DFT results

According to PBEsol on HSE06 geometries, the Ca_Zr-Cl_O associate in m-zirconia (charge -2, spin 1/2, on the O site with 3 Zr at a mean 2.09 Å, about C1 symmetry, nucleus: O with 4 Zr at 2.13 to 2.23 Å, 2.16 Å from the atom with the most spin) has an isotropic part of the ¹⁷O hyperfine tensor of 1.00 MHz, an electron–nuclear dipolar coupling constant T for ¹⁷O (A∥ = A_iso + 2T) of -2.47 MHz, an e²qQ/h for ¹⁷O of -0.92 MHz and a net unpaired spin inside the atomic Voronoi polyhedron of 0.035 electrons.
According to DD-PBE0 on HSE06 geometries, the Ga_Si-Zr_Si associate in alpha-quartz silica (P3₂21) (charge 0, spin 1/2, about C1 symmetry, nucleus: O with 1 Ga at 1.93 Å and 1 Zr at 2.05 Å, with the most spin) (remark: HSE06, which gave the structure, may spread the hole too far) has an isotropic part of the ¹⁷O hyperfine tensor of -52.2 MHz, an electron–nuclear dipolar coupling constant T for ¹⁷O (A∥ = A_iso + 2T) of -130 MHz, an e²qQ/h for ¹⁷O of -15.3 MHz and a net unpaired spin inside the atomic Voronoi polyhedron of 0.896 electrons.
According to r2SCAN on HSE06 geometries, a Ta_Hf center in ferroelectric orthorhombic hafnium oxide (charge 0, spin 1/2, about C1 symmetry, nucleus: O with 1 Ta at 2.02 Å and 2 Hf at 2.13 to 2.15 Å, 2.02 Å from the atom with the most spin) (remark: the electron may be partly the host's own; in a test radical the isotropic part was over 25% off the all-electron value) has an isotropic part of the ¹⁷O hyperfine tensor of 0.23 MHz and an electron–nuclear dipolar coupling constant T for ¹⁷O (A∥ = A_iso + 2T) of -2.63 MHz.
At the DD-PBE0 on HSE06 geometries level, Sb on La's site in hexagonal La2O3 (P-3m1) (charge +1, spin 1/2, about C3v symmetry, nucleus: O with 1 Sb at 1.99 Å and 3 La at 2.53 to 2.66 Å, 1.99 Å from the atom with the most spin, mean of 3 alike) (remark: this charge is never the stable one) shows an isotropic part of the ¹⁷O hyperfine tensor of -57.3 MHz, an electron–nuclear dipolar coupling constant T for ¹⁷O (A∥ = A_iso + 2T) of -26.4 MHz, an e²qQ/h for ¹⁷O of -5.75 MHz and a net unpaired spin inside the atomic Voronoi polyhedron of 0.161 electrons.
At the PBEsol on HSE06 geometries level, Ag on Zn's site next to Si on Zn's site in wurtzite ZnO (P63mc) (charge +2, spin 1/2, about C1 symmetry, nucleus: O with 3 Zn at 1.95 to 2.00 Å and 1 Ag at 2.13 Å, 2.13 Å from the atom with the most spin) shows an isotropic part of the ¹⁷O hyperfine tensor of -30.5 MHz, an electron–nuclear dipolar coupling constant T for ¹⁷O (A∥ = A_iso + 2T) of -30.2 MHz, an e²qQ/h for ¹⁷O of -2.98 MHz and a net unpaired spin inside the atomic Voronoi polyhedron of 0.190 electrons.
According to r2SCAN on HSE06 geometries, Tc on Ti's site in tetragonal SrTiO3 (I4/mcm) (charge -1, spin 1, about C2h symmetry, nucleus: O with 2 Ti at 1.92 to 1.98 Å and 3 Sr at 2.74 to 2.78 Å, 4.39 Å from the atom with the most spin, mean of 4 alike) (remark: some of the distortion may be the host's own; in a test radical the isotropic part was over 25% off the all-electron value) has an isotropic part of the ¹⁷O hyperfine tensor of -0.64 MHz and an electron–nuclear dipolar coupling constant T for ¹⁷O (A∥ = A_iso + 2T) of -0.37 MHz.
At the r2SCAN on HSE06 geometries level, the Mg_Si-O_C associate in 4H-silicon carbide (P6₃mc) (4H polytype, charge +1, spin 1/2, on the hexagonal site of C and the quasi-cubic site of Si, about C1 symmetry, nucleus: O with 3 Si at 1.91 to 1.92 Å and 1 Mg at 2.09 Å, part of the defect, 3.49 Å from the atom with the most spin) (remark: in a test radical the isotropic part was over 25% off the all-electron value) shows an isotropic part of the ¹⁷O hyperfine tensor of 1.16 MHz and an electron–nuclear dipolar coupling constant T for ¹⁷O (A∥ = A_iso + 2T) of -0.49 MHz.
At the PBEsol on HSE06 geometries level, a Mn_Ti center in rutile titanium dioxide (charge -2, spin 5/2, about D2h symmetry, nucleus: O with 2 Ti at 1.86 to 1.87 Å and 1 Mn at 2.07 Å, 2.07 Å from the atom with the most spin, mean of 2 alike) shows an isotropic part of the ¹⁷O hyperfine tensor of -6.14 MHz, an electron–nuclear dipolar coupling constant T for ¹⁷O (A∥ = A_iso + 2T) of -0.14 MHz, an e²qQ/h for ¹⁷O of -1.86 MHz and a net unpaired spin inside the atomic Voronoi polyhedron of 0.029 electrons.
At the PBEsol on HSE06 geometries level, the Ga_Mg-Ti_Mg associate in magnesium oxide (charge 0, spin 1/2, about C2v symmetry, nucleus: O with 5 Mg at 2.01 to 2.16 Å and 1 Ga at 2.24 Å, 3.5 Å from the atom with the most spin, mean of 2 alike) (remark: this charge is never the stable one) shows an isotropic part of the ¹⁷O hyperfine tensor of 4.72 MHz, an electron–nuclear dipolar coupling constant T for ¹⁷O (A∥ = A_iso + 2T) of 0.83 MHz, an e²qQ/h for ¹⁷O of 0.59 MHz and a net unpaired spin inside the atomic Voronoi polyhedron of 0.001 electrons.
At the HSE level, the La_Al-V_O associate in α-alumina (R3̄c) (charge -1, spin 1/2, about C1 symmetry, nucleus: O with 4 Al at 1.85 to 1.97 Å, 3.62 Å from the atom with the most spin) shows an isotropic part of the ¹⁷O hyperfine tensor of -47.6 MHz, an electron–nuclear dipolar coupling constant T for ¹⁷O (A∥ = A_iso + 2T) of -3.76 MHz, an e²qQ/h for ¹⁷O of 1.99 MHz, an asymmetry parameter η of 0.66, a net unpaired spin inside the atomic Voronoi polyhedron of 0.036 electrons and a s-orbital spin population in the atom's PAW sphere of 0.005 electrons.
According to HSE, K on Ga's site in beta-Ga2O3 (C2/m) (charge -1, spin 1/2, on the Ga site with 6 O at a mean 2.00 Å, about C1 symmetry, nucleus: O with 2 Ga at 1.91 to 2.08 Å and 1 K at 2.35 Å, with the most spin) (remark: this charge is never the stable one) has an isotropic part of the ¹⁷O hyperfine tensor of -62.3 MHz, an electron–nuclear dipolar coupling constant T for ¹⁷O (A∥ = A_iso + 2T) of -126 MHz, an e²qQ/h for ¹⁷O of -13.1 MHz, an asymmetry parameter η of 0.58, a net unpaired spin inside the atomic Voronoi polyhedron of 0.832 electrons and a s-orbital spin population in the atom's PAW sphere of 0.014 electrons.
At the DD-PBE0 on HSE06 geometries level, the N_O-N_O associate in cubic yttrium oxide (charge +2, spin 1, about C2 symmetry, nucleus: O with 4 Y at 2.17 to 2.36 Å, 4.66 Å from the atom with the most spin, mean of 2 alike) shows an isotropic part of the ¹⁷O hyperfine tensor of -1.08 MHz, an electron–nuclear dipolar coupling constant T for ¹⁷O (A∥ = A_iso + 2T) of -0.38 MHz, an e²qQ/h for ¹⁷O of -0.79 MHz and a net unpaired spin inside the atomic Voronoi polyhedron of 0.004 electrons.
According to HSE, an Y_Sn center in tetragonal rutile tin dioxide (charge +1, spin 1, about C2v symmetry, nucleus: O with 2 Sn at 2.04 Å and 1 Y at 2.18 Å, 3.01 Å from the atom with the most spin, mean of 2 alike) has an isotropic part of the ¹⁷O hyperfine tensor of -2.53 MHz, an electron–nuclear dipolar coupling constant T for ¹⁷O (A∥ = A_iso + 2T) of -1.91 MHz, a net unpaired spin inside the atomic Voronoi polyhedron of 0.029 electrons, a s-orbital spin population in the atom's PAW sphere of 0.001 electrons and a p contribution to the site's PAW-sphere spin magnetisation of 0.027 electrons.
At the PBEsol on HSE06 geometries level, the W_In-V_In associate in c-indium oxide (charge +1, spin 1/2, on the In site with 6 O at a mean 2.18 Å and the In site with 6 O at a mean 2.19 Å, about C1 symmetry, nucleus: O with 3 In at 2.16 to 2.30 Å, with the most spin) (remark: this charge is never the stable one) shows an isotropic part of the ¹⁷O hyperfine tensor of -20.7 MHz, an electron–nuclear dipolar coupling constant T for ¹⁷O (A∥ = A_iso + 2T) of -89.7 MHz, an e²qQ/h for ¹⁷O of -8.44 MHz and a net unpaired spin inside the atomic Voronoi polyhedron of 0.625 electrons.
According to HSE, Si on Ge's site next to a vacancy of O in rutile GeO2 (P42/mnm) (charge +1, spin 1/2, about C2v symmetry, nucleus: O with 3 Ge at 1.87 to 1.93 Å, 1.87 Å from the atom with the most spin) (remark: this charge is never the stable one) has an isotropic part of the ¹⁷O hyperfine tensor of -163 MHz, an electron–nuclear dipolar coupling constant T for ¹⁷O (A∥ = A_iso + 2T) of -15.8 MHz, an e²qQ/h for ¹⁷O of 8.99 MHz, an asymmetry parameter η of 0.05, a net unpaired spin inside the atomic Voronoi polyhedron of 0.106 electrons and a s-orbital spin population in the atom's PAW sphere of 0.018 electrons.
According to PBEsol on HSE06 geometries, F on O's site next to Y on Zr's site in HfZrO4 (Pc) (polar orthorhombic phase, Hf and Zr in alternate (001) planes, charge +1, spin 1/2, on the O site with 1 Hf and 2 Zr at a mean 2.11 Å, about C1 symmetry, nucleus: O with 2 Hf at 2.05 to 2.29 Å and 1 Zr at 2.17 Å, 2.39 Å from the atom with the most spin) (remark: a lower, rearranged state exists) has an isotropic part of the ¹⁷O hyperfine tensor of -20.0 MHz, an electron–nuclear dipolar coupling constant T for ¹⁷O (A∥ = A_iso + 2T) of -41.2 MHz, an e²qQ/h for ¹⁷O of -3.92 MHz and a net unpaired spin inside the atomic Voronoi polyhedron of 0.267 electrons.